Simulation summary

InGaZnO₄ (amorphous, quench rate = 270 K/ps), O atom (bonded to 3 In and 1 Ga at 1.84 to 2.31 Å), defect-free, melt-quenched sample 4; r2SCAN (remark: such values missed their lab check; a learned potential made the glass); ¹⁷O quadrupole coupling constant (C_Q): 3.16 MHz; quadrupole asymmetry parameter η: 0.79
vapor-phase AlCl(NH₃) splitting into neutral AlCl and NH₃ fragments; CCSD(T)//ωB97X-D3(BJ) (remark: not checked against measurements); BDE at 0 K: 0.44 eV
gas-phase dissociative electron attachment e⁻ + GaHEt2 → GaHEt + C2H5⁻; CCSD(T)//ωB97X-D3(BJ) (remark: not checked against measurements); minimum energy thermochemically required for the reaction at 0 K: 3.27 eV
an isolated pair of neutral Cl and W atoms, lowest electronic state found, spin-unrestricted; scalar-relativistic PBE0 (remark: unlike r2SCAN's); 2M_S at R = 1.4 Å: 3
elementary step AlClF* + * → AlCl* + F* on Al₃Ti(110) with Al termination; optB88-vdW//rev-vdW-DF2 (remark: this method puts whole depositions too far uphill); energy of reaction with all species adsorbed separately: 0.51 eV
a-Al₂O₃ with OH coverage of 7.2 nm⁻², surface Al atom (bonded to 4 O, and to O of the adsorbate; 1.6 Å below the adsorbate-free surface's top heavy atom) beside intact adsorbed Hf(OMe)4, at a coverage of 0.90/nm²; r²SCAN ΔSCF on r²SCAN+rVV10 geometries (remark: its lab check passed, but had no case like this; one small patch, and a learned potential made the glass; the surface is metastable, as it has a lower form; partly dissociated, with a bond stretched by over 18%; a bond of the surface opens); Al 2p3/2 core-level shift with respect to the substrate line: 0.40 eV; Al 2p3/2 XPS shift due to initial-state effects, measured from the substrate's own peak: 0.28 eV; final-state contribution to the Al 2p3/2 core-level shift relative to the substrate peak: 0.12 eV
wurtzite GaN containing 16.7 at.% lutetium relative to total cations, (0001)-oriented film at -3% biaxial strain, single Ga₄₀Lu₈N₄₈ special quasirandom structure; LDA (remark: not checked against measurements); a-axis lattice constant: 3.141 Å; c lattice parameter: 5.313 Å
atomic H adsorbed on Mo(110) precovered with 5.3 Cl per nm², 1.12 nm² cell; rev-vdW-DF2; shortest H-Mo distance (adsorbate H, surface Mo): 1.89 Å
Ru (space group P6₃/mmc, #194), vacancy-assisted cobalt migration, substitutional on the Ru site, paired with V_Ru; r2SCAN; QTAIM (Bader) net atomic charge of Co at the saddle point: 0.17 e; magnetic moment of Co at the transition state: 1.65 μB; saddle-point relaxation volume: -4.1 Å^3; minimum Co-Ru distance at the transition state: 2.38 Å
gas-phase silylation Ta((CH3)3CN)(N(CH3)2)3 + Si2H6 → Ta((CH3)3CN)(N(CH3)2)2(SiH3) + SiH3N(CH3)2; r²SCAN-D4//ωB97X-D3(BJ) (remark: not checked against measurements); ΔHr(T = 298 K): 35.2 kJ/mol
diamond cubic Si (space group Fd-3m), interstitial Zr, net spin 3 μB at charge +1 and 2 μB at charge 0; HISS (remark: the spin is unsure; such barriers missed their lab check, and real ones can be far lower); Marcus-theory energy barrier to electron capture, initial charge +1: 0.17 eV
Σ9 [11̄0] ATGB with (11 11 1̄) and (1̄1̄1) boundary planes in Al (fcc); PBEsol (remark: not checked against measurements); ideal work of separation: 1.59 J m⁻²
amorphous oxide with a metal composition of In:Ga:Zn = 1:1:4, interstitial H (charge 0; as H on metal; nearest metals Zn at 1.7 Å, In at 2.0 Å, Zn at 2.7 Å, In at 2.8 Å and Zn at 3.2 Å); LAK on r²SCAN geometries (remark: not checked against measurements; a learned potential made the glass; the structure isn't a minimum in HSE06; this form is never the stable one in HSE06); overall ESR hyperfine broadening from In, Ga and H nuclei (standard deviation σ): 22.0 mT; standard deviation of the full EPR spectrum due to In, Ga and H hyperfine splittings excluding the largest-contributing nucleus: 9.2 mT; spin participation number divided by the number of atoms in the cell (N ≈ 160): 0.101
antiparallel-stacked HfS₂ bilayer in the AbC AcB configuration, bottom-up stacking notation, uppercase anions; rev-vdW-DF2 with spin-orbit coupling (remark: not checked against measurements); valence band maximum at the Γ point with respect to the top-surface vacuum level: -6.387 eV; layer-projected weight of the valence band maximum (VBM) on layer 1 from the bottom: 73 %; layer-projected weight of the valence band maximum (VBM) on layer 2 from the bottom: 27 %; conduction band edge at M with respect to the vacuum level above the slab: -5.351 eV; CBM weight on layer 1 from the bottom: 12 %; CBM weight on layer 2 from the bottom: 88 %
cyclo[CCCH₂CHCHCCHCH]* on Rh(111); rev-vdW-DF2 (remark: this method missed its lab check); formation energy referenced to gas-phase CH₄ and H₂: 7.77 eV
hydrogen interstitial defect in amorphous In-Ga-Zn oxide of metal composition In:Ga:Zn = 3:1:2, EF at CBM, ½H₂ as reference state, 168-atom structure no. 2; r2SCAN (remark: a learned potential made the glass; not checked against measurements); formation energy at the most stable site in charge state +1: -1.71 eV; energy of formation at the most favourable site (charge -1, only the hydride included at -1): 0.77 eV